First-principles data

Calculations on ZnO (hexagonal, P63mc) with 6.25% Br occupancy on the O site (2.6×10²¹ cm⁻³) (periodic dopants in charge state q = 0, undoped lattice parameters from r2SCAN, w/o SOC) with LAK on r²SCAN geometries (remark: the same calculation in HSE06 missed its lab check) yield a calculated change in the band gap on doping (between the host-like band edges) of -0.013 eV. Calculations on InGaZnO4:Lu (R3m, 25% substitution on the Ga site, [Lu] = 3.1×10²¹ cm⁻³) (Ga and Zn ordered into separate layers, periodic impurities in the neutral charge state, lattice vectors from r2SCAN before doping, SOC off) with HSE06 on r²SCAN geometries (remark: this method missed its lab check) yield a calculated change in the band gap on doping (between the host-like band edges) of 0.166 eV. With LAK on r²SCAN geometries, we obtain for InP:Te (F-43m, N_Te = 3.1×10²⁰ cm⁻³, 1.56% of P sites) (non-SOC calculation, ordered array of charge-neutral dopants, undoped r2SCAN+rVV10 cell parameters) (remark: the same calculation in HSE06 missed its lab check) a calculated change in the band gap on doping (between the host-like band edges) of 0.003 eV. Calculations on InGaZnO4:Zr (R3m, 25% substitution on the In site, [Zr] = 3.1×10²¹ cm⁻³) (Ga and Zn ordered into separate layers, periodic impurities in the neutral charge state, lattice vectors from r2SCAN before doping, SOC off) with TASK on r²SCAN geometries (remark: the same calculation in HSE06 missed its lab check) yield a calculated change in the band gap on doping (between the host-like band edges) of 0.096 eV. With TASK on r²SCAN geometries, we obtain for SiGe (F-43m) with In on 1.56% of the Ge sites (3.7×10²⁰ cm⁻³) (ordered alloy, periodic array of neutral dopants, at the undoped r2SCAN lattice, no spin-orbit coupling) (remark: the same calculation in HSE06 missed its lab check) a calculated change in the band gap on doping (between the host-like band edges) of -0.089 eV. With r²SCAN, we obtain for InAs (space group F-43m) doped with Zn to 1.1×10²¹ cm⁻³ (6.25% substitution of In) (non-SOC calculation, ordered array of charge-neutral dopants, undoped r2SCAN+rVV10 cell parameters) (remark: the same calculation in HSE06 missed its lab check) a calculated change in the band gap on doping (between the host-like band edges) of 0.010 eV. With r²SCAN, we obtain for β-phase Ga2O3 (C2/m) doped on O sites to H/(H + O) = 1.11 at.% (6.3×10²⁰ H atoms/cm³) (charge-neutral periodic doping, site bonded to 3 gallium atoms (1 tetrahedral), cell fixed to the undoped r2SCAN lattice, dopant site symmetry m, no spin-orbit interaction) (remark: the same calculation in HSE06 missed its lab check; another form is close in energy, and other methods may prefer it) a calculated change in the band gap on doping (between the host-like band edges) of 0.081 eV. With r²SCAN on r²SCAN+rVV10 geometries, we obtain for tantalum-doped 2H-WSe2 (P63/mmc) at a doping level of 6.7×10²⁰ atoms/cm³ (4.17% W-site substitution) (bulk layered host at its undoped r2SCAN+rVV10 lattice constants, regularly spaced neutral dopants, without spin-orbit effects) (remark: the same calculation in HSE06 missed its lab check) a calculated change in the band gap on doping (between the host-like band edges) of -0.034 eV. With LAK on r²SCAN geometries, we obtain for zinc-blende SiC (3C, F-43m) with 6.25% P substitution on the C sublattice (3.0×10²¹ dopants/cm³) (periodic dopants in charge state q = 0, undoped lattice parameters from r2SCAN, w/o SOC) (remark: the same calculation in HSE06 missed its lab check) a calculated change in the band gap on doping (between the host-like band edges) of -0.299 eV. Calculations on In2O3 in the Ia-3 structure with 3.12% substitution of In by Ga (9.5×10²⁰ cm⁻³) (periodic supercell, dopant charge state q = 0, site next to 6 O, undoped r2SCAN cell parameters, site point group -3, SOC not included) with TASK on r²SCAN geometries (remark: the same calculation in HSE06 missed its lab check; another form is close in energy, and other methods may prefer it) yield a calculated change in the band gap on doping (between the host-like band edges) of -0.031 eV. With LAK on r²SCAN geometries, we obtain for SiGe (space group F-43m) doped with B to 1.5×10²¹ cm⁻³ (6.25% substitution of Si) (ordered alloy, neutral dopants in a periodic supercell, undoped r2SCAN lattice parameters, without SOC) (remark: the same calculation in HSE06 missed its lab check) a calculated change in the band gap on doping (between the host-like band edges) of -0.020 eV. With r²SCAN, we obtain for β-phase Ga2O3 (C2/m) doped on Ga sites to Sn/(Sn + Ga) = 2.5 at.% (9.5×10²⁰ Sn atoms/cm³) (uncharged dopants in a regular array, each next to 6 oxygen atoms, r2SCAN lattice as before doping, SOC ignored) (remark: the same calculation in HSE06 missed its lab check) a calculated change in the band gap on doping (between the host-like band edges) of -0.059 eV. With TASK on r²SCAN geometries, we obtain for GaN (hexagonal, P63mc) with 2.78% Sn occupancy on the Ga site (1.2×10²¹ cm⁻³) (periodic dopants in charge state q = 0, undoped lattice parameters from r2SCAN, w/o SOC) (remark: the same calculation in HSE06 missed its lab check) a calculated change in the band gap on doping (between the host-like band edges) of -0.169 eV. With TASK on r²SCAN geometries, we obtain for SiGe:Bi (F-43m, N_Bi = 2.2×10²⁰ cm⁻³, 0.926% of Si sites) (ordered alloy, neutral dopants in a periodic supercell, undoped r2SCAN lattice parameters, without SOC) (remark: the same calculation in HSE06 missed its lab check) a calculated change in the band gap on doping (between the host-like band edges) of -0.027 eV. With HSE06 on r²SCAN geometries, we obtain for SiGe:Sb (F-43m, N_Sb = 7.3×10²⁰ cm⁻³, 3.12% of Si sites) (ordered alloy, neutral dopants in a periodic supercell, undoped r2SCAN lattice parameters, without SOC) (remark: this method missed its lab check) a calculated change in the band gap on doping (between the host-like band edges) of -0.033 eV. Calculations on Tl-doped SiGe (F-43m, 7.3×10²⁰ cm⁻³, 3.12% of Si sites substituted) (ordered alloy, periodic array of neutral dopants, at the undoped r2SCAN lattice, no spin-orbit coupling) with HSE06 on r²SCAN geometries (remark: this method missed its lab check) yield a calculated change in the band gap on doping (between the host-like band edges) of -0.185 eV. Calculations on 2H-MoSe2 (P63/mmc) with Ta on 2% of the Mo sites (3.2×10²⁰ cm⁻³) (bulk layered crystal, periodic array of neutral dopants, at the undoped r2SCAN+rVV10 lattice, no spin-orbit coupling) with r²SCAN on r²SCAN+rVV10 geometries (remark: the same calculation in HSE06 missed its lab check) yield a calculated change in the band gap on doping (between the host-like band edges) of -0.020 eV. Calculations on 2H-MoS2:As (P63/mmc, 6.25% S-site substitution, [As] = 2.3×10²¹ cm⁻³) (bulk layered host at its undoped r2SCAN+rVV10 lattice constants, regularly spaced neutral dopants, without spin-orbit effects) with LAK on r²SCAN+rVV10 geometries (remark: the same calculation in HSE06 missed its lab check) yield a calculated change in the band gap on doping (between the host-like band edges) of -0.195 eV. Calculations on InGaZnO4:Ca (R3m, 25% substitution on the Zn site, [Ca] = 3.1×10²¹ cm⁻³) (Ga and Zn ordered into separate layers, periodic impurities in the neutral charge state, lattice vectors from r2SCAN before doping, SOC off) with TASK on r²SCAN geometries (remark: the same calculation in HSE06 missed its lab check) yield a calculated change in the band gap on doping (between the host-like band edges) of 0.436 eV. With TASK on r²SCAN geometries, we obtain for InGaZnO4 (R3m) with Ti on 11.1% of the Zn sites (1.4×10²¹ cm⁻³) (crystal with Ga and Zn in separate layers, periodic array of neutral dopants, at the undoped r2SCAN lattice, no spin-orbit coupling) (remark: the same calculation in HSE06 missed its lab check) a calculated change in the band gap on doping (between the host-like band edges) of 0.143 eV. Calculations on SiGe:C (F-43m, N_C = 8.7×10²⁰ cm⁻³, 3.7% of Ge sites) (ordered alloy, neutral dopants in a periodic supercell, undoped r2SCAN lattice parameters, without SOC) with r²SCAN (remark: the same calculation in HSE06 missed its lab check; other states lie between the host-like edges) yield a calculated change in the band gap on doping (between the host-like band edges) of -0.049 eV. Calculations on nitrogen-doped 4H-SiC (P6_3mc) with [N_C] = 7.6×10²⁰ cm⁻³ (1.56% of that sublattice) (neutral dopants periodically arranged on quasi-cubic sites (4 Si neighbors, symmetry 3m), undoped lattice constants from r2SCAN, SOC omitted) with TASK on r²SCAN geometries (remark: the same calculation in HSE06 missed its lab check; another form is close in energy, and other methods may prefer it) yield a calculated change in the band gap on doping (between the host-like band edges) of -0.064 eV. Calculations on ZnO (space group P6_3mc) doped with 8.8×10²⁰ cm⁻³ of Nb replacing 2.08% of the Zn atoms (periodic array of neutral dopants, at the undoped r2SCAN lattice, site symmetry m, no spin-orbit coupling) with TASK on r²SCAN geometries (remark: the same calculation in HSE06 missed its lab check; another form is close in energy, and other methods may prefer it; dopant states pin the Fermi level, so the carrier count is an estimate) yield a calculated change in the band gap on doping (between the host-like band edges) of -0.041 eV. Calculations on GaAs (space group F-43m) doped with Zn to 1.4×10²¹ cm⁻³ (6.25% substitution of Ga) (periodic dopants in charge state q = 0, undoped lattice parameters from r2SCAN, w/o SOC) with r²SCAN (remark: the same calculation in HSE06 missed its lab check) yield a calculated change in the band gap on doping (between the host-like band edges) of 0.001 eV. Calculations on In-doped Si3Ge (P-4m2, 6.25% of Ge sites substituted, 7.5×10²⁰ cm⁻³) (ordered alloy, neutral dopants in a periodic supercell, undoped r2SCAN lattice parameters, without SOC) with TASK on r²SCAN geometries (remark: the same calculation in HSE06 missed its lab check) yield a calculated change in the band gap on doping (between the host-like band edges) of -0.110 eV. With r²SCAN, we obtain for Mo-doped SnO2 (P42/mnm, 6.25% of Sn sites substituted, 1.7×10²¹ cm⁻³) (periodic dopants in charge state q = 0, undoped lattice parameters from r2SCAN, w/o SOC) (remark: the same calculation in HSE06 missed its lab check; dopant states pin the Fermi level, so the carrier count is an estimate) a calculated change in the band gap on doping (between the host-like band edges) of 0.226 eV. With r²SCAN, we obtain for SiGe:B (F-43m, N_B = 8.7×10²⁰ cm⁻³, 3.7% of Ge sites) (ordered alloy, neutral dopants in a periodic supercell, undoped r2SCAN lattice parameters, without SOC) (remark: the same calculation in HSE06 missed its lab check) a calculated change in the band gap on doping (between the host-like band edges) of -0.025 eV. With r²SCAN, we obtain for GaAs:Bi (F-43m, N_Bi = 3.4×10²⁰ cm⁻³, 1.56% of As sites) (periodic dopants in charge state q = 0, undoped lattice parameters from r2SCAN, w/o SOC) (remark: the same calculation in HSE06 missed its lab check) a calculated change in the band gap on doping (between the host-like band edges) of -0.039 eV. With TASK on r²SCAN geometries, we obtain for 4H-SiC (P63mc) with In on 2.08% of the C sites (1.0×10²¹ cm⁻³) (periodic array of neutral dopants, site beside 4 Si (hexagonal), at the undoped r2SCAN lattice, site symmetry 3m, no spin-orbit coupling) (remark: not checked against measurements; another form is close in energy, and other methods may prefer it) a calculated change in the band gap on doping (between the host-like band edges) of 0.189 eV. With r²SCAN, we obtain for InGaZnO4:Al (R3m, 11.1% substitution on the Ga site, [Al] = 1.4×10²¹ cm⁻³) (Ga and Zn ordered into separate layers, periodic impurities in the neutral charge state, lattice vectors from r2SCAN before doping, SOC off) (remark: the same calculation in HSE06 missed its lab check) a calculated change in the band gap on doping (between the host-like band edges) of 0.053 eV. Calculations on crystalline InGaZnO4 (R3m) containing 7.7×10²⁰ cm⁻³ of substitutional Si on 6.25% of the Zn positions (gallium and zinc occupying different crystal layers, neutral dopant superlattice, r2SCAN cell parameters of the undoped host, site symmetry m (Cs), SOC excluded) with TASK on r²SCAN geometries (remark: the same calculation in HSE06 missed its lab check) yield a calculated change in the band gap on doping (between the host-like band edges) of -0.058 eV. Calculations on ZnO (hexagonal, P63mc) with 2.78% Mg occupancy on the Zn site (1.2×10²¹ cm⁻³) (periodic dopants in charge state q = 0, undoped lattice parameters from r2SCAN, w/o SOC) with HSE06 on r²SCAN geometries (remark: this method missed its lab check) yield a calculated change in the band gap on doping (between the host-like band edges) of 0.062 eV.